Ag5BiF8 (space group C2/m) / PET-MAD-S 1.6 (machine-learned potential) / lowest optical-branch frequency at the BZ center (negative for an imaginary mode) -48.83 cm-1
MoCdInF6 (space group P312) / mBEEF / enthalpy of formation -2.32 eV/atom
CHf$_2$N$_3$Zr$_2$ (space group No. 25) / PET-OMat-S (machine-learned potential) / V/N 12.1 A^3/atom
Hf$_2$Se$_8$SnZr (space group No. 156) / DFT-LDA (remark: doubtful: it includes the strain energy of another functional's geometry) / enthalpy of formation -1.07 eV/atom
Se$_2$TeZn$_3$ (space group No. 119) / SCAN / enthalpy of formation -0.66 eV/atom
KN$_3$ (space group No. 166) / SCAN+rVV10 / average electron effective mass 1.00 m₀
Sn3PtO8 (space group Immm) / MVS / directionally averaged hole effective mass (harmonic mean) 2.079 m₀
AlInN$_2$ (space group No. 156) / PBEsol+D3 / V/N 12.7 A^3/atom